DFT results

Within LAK, alpha-uranic oxide in P$\bar{3}$m1 (remark: doubtful: it includes the strain energy of another functional's geometry) is found to have a relative energy vs. the P212121 polymorph of 58.51 meV atom⁻¹.

Within r²SCAN, tellurium disulfide in P$\bar{3}$m1 (remark: doubtful: it includes the strain energy of another functional's geometry) is found to have a relative energy vs. the P212121 polymorph of -40.76 meV atom⁻¹.